DFT results

* intermetallic CaPdBi2 (P4/nmm, no. 129): r2SCAN+rVV10 Drude plasma frequency 4.84 eV, root-mean-square Fermi velocity 7.14 ×10⁵ m/s, ρ_0λ product 17.5 ×10⁻¹⁶ Ω m², minimum plasma frequency 2.22 eV, ω_p,max 5.71 eV, best-axis ρλ 13.0 ×10⁻¹⁶ Ω m²
* zirconium niobium gold carbide (Zr4Nb2Au3C3) (C2/c, no. 15): DFT-r2SCAN Drude plasma frequency 2.86 eV, root-mean-square Fermi velocity 2.94 ×10⁵ m/s, ρ_0λ product 19.9 ×10⁻¹⁶ Ω m², minimum plasma frequency 1.65 eV, ω_p,max 3.42 eV, best-axis ρλ 14.7 ×10⁻¹⁶ Ω m²
* intermetallic Y6MnBi2 (P-62m, no. 189): r2SCAN+rVV10 Drude plasma frequency 1.62 eV, root-mean-square Fermi velocity 3.16 ×10⁵ m/s, ρ_0λ product 60.4 ×10⁻¹⁶ Ω m², minimum plasma frequency 1.22 eV, ω_p,max 2.22 eV, best-axis ρλ 32.5 ×10⁻¹⁶ Ω m²
* barium rhodium germanide (BaRh3Ge6) (Cmcm, no. 63): DFT-r2SCAN Drude plasma frequency 3.18 eV, root-mean-square Fermi velocity 4.56 ×10⁵ m/s, ρ_0λ product 24.8 ×10⁻¹⁶ Ω m², minimum plasma frequency 1.52 eV, ω_p,max 4.58 eV, best-axis ρλ 12.9 ×10⁻¹⁶ Ω m²
* intermetallic MgAu2Sn (Pm, no. 6): DFT-r2SCAN Drude plasma frequency 6.77 eV, root-mean-square Fermi velocity 10.3 ×10⁵ m/s, ρ_0λ product 11.8 ×10⁻¹⁶ Ω m², minimum plasma frequency 6.36 eV, ω_p,max 7.35 eV, best-axis ρλ 10.3 ×10⁻¹⁶ Ω m²
* intermetallic Ca4HgCdPb2 (R-3m, no. 166): DFT-r2SCAN Drude plasma frequency 1.12 eV, root-mean-square Fermi velocity 3.88 ×10⁵ m/s, ρ_0λ product 177 ×10⁻¹⁶ Ω m², minimum plasma frequency 1.12 eV, ω_p,max 1.13 eV, best-axis ρλ 176 ×10⁻¹⁶ Ω m²
* intermetallic Ta4Ru5Sn (P4/mmm, no. 123): DFT-r2SCAN Drude plasma frequency 4.07 eV, root-mean-square Fermi velocity 3.61 ×10⁵ m/s, ρ_0λ product 11.7 ×10⁻¹⁶ Ω m², minimum plasma frequency 1.63 eV, ω_p,max 4.85 eV, best-axis ρλ 8.42 ×10⁻¹⁶ Ω m²
* intermetallic CrFe (P4/nmm, no. 129): DFT-r2SCAN Drude plasma frequency 3.14 eV, root-mean-square Fermi velocity 2.45 ×10⁵ m/s, ρ_0λ product 14.5 ×10⁻¹⁶ Ω m², minimum plasma frequency 0.57 eV, ω_p,max 3.82 eV, best-axis ρλ 9.81 ×10⁻¹⁶ Ω m²